Calculated properties

A Li_{Ga} center in monoclinic gallium oxide was studied in HSE06 (remark: shallow levels aren't counted), where its upper limit of the stable charge-state range equals 1 e and its minimum stable defect charge q equals -2 e.
The (V_{S} + W_{Mo}) complex in 2H-molybdenum disulfide was studied in HSE06 (remark: shallow levels aren't counted), where its upper limit of the stable charge-state range equals 0 e and its minimum stable defect charge q equals -1 e.